Simulation summary

| Compound | Space group | System | Method | Remark | Result |
|---|---|---|---|---|---|
| ZrNb2Si2C5 | P3m1 | - | hybrid DFT (HSE06) | - | V/N 13 Å3/atom |
| SrCaIr4Ge4 | Cmmm | biaxial ε∥ = +1.5%, (001) plane | optB88-vdW | - | density of states within about 0.2 eV of the Fermi energy 0.282 states/eV per atom; ΔE vs. the undeformed cell 5.835 meV/atom; average in-plane stress (tensile positive) 3.137 GPa |
| AlScZr2 | Pmm2 | - | DFT (PBEsol) | without LO-TO splitting | highest phonon wavenumber at q = 0 (without LO–TO splitting) 272 1/cm |
| MgLaAg2 | R-3m | - | hybrid DFT (HSE06) | - | calculated electronic band gap 0.0 eV |
| BaPdP | P63/mmc | - | PET-MAD-S 1.6 (machine-learned potential) | - | Hill shear modulus 28.98 GPa; Hill-averaged Young's modulus 76.42 GPa; elastic constant C11 117.9 GPa; elastic constant C12 73.10 GPa; elastic constant C13 38.07 GPa; elastic constant C33 106.0 GPa |
| Pb4SeS2Te | C2/m | - | DFT (PBEsol) | - | shear sound speed (polycrystalline) 1.911 km s⁻¹; elastic Debye temperature θD 208.0 K |
| Ti2Pt2Ag2InAl | P-4m2 | - | hybrid DFT (HSE06) | - | V/N 16 Å3/atom |
| LaNiBi | F-43m | - | DFT (PBEsol) | doubtful | one-third of the trace of the high-frequency dielectric tensor 23.57; long-wavelength index of refraction (isotropic average) 4.855 |
| KCdP | P6_3/mmc | - | DFT (PBEsol) | - | V/N 27 Å3/atom |
| InAl4P5 | Imm2 | [100], [001] shear strain component = +4.5% | rev-vdW-DF2 | - | calculated electronic band gap 1.4 eV |
| Ba3BeN2O | P4/mmm | - | DFT (PBEsol) | - | elastic constant C13 44.56 GPa; elastic constant C33 149.3 GPa; elastic constant C44 6.01 GPa; Hill-averaged Poisson ratio 0.371 |
| HfPd6Cd | P4/mmm | same cell size and shape as HfPd6In | DFT (r2SCAN) | - | lowest q = 0 optical phonon frequency ν_opt (minus sign if imaginary) 89.38 1/cm |
| NiAgCu3 | Imm2 | biaxial ε∥ = +1.5%, (001) plane | AM05 | - | density of states within about 0.2 eV of the Fermi energy 0.437 states/eV per atom |
| LiYCl4 | C2/m | - | rVV10 | - | enthalpy of formation -2.3 eV/atom |
| SrPdH6 | R-3m | uniaxial strain ε = -2.25% along [0001] | DFT (r2SCAN) | - | ΔE vs. the undeformed cell 0.928 meV/atom; axial stress under uniaxial loading (tensile positive) -1.271 GPa |
| C40 VSi2 | P6_222 | [11-20], [1-100] shear strain component = +1.5% | SOGGA | - | density of states within about 0.2 eV of the Fermi energy 0.588 states/eV per atom; ΔE vs. the undeformed cell 1.535 meV/atom; τ_shear 2.635 GPa |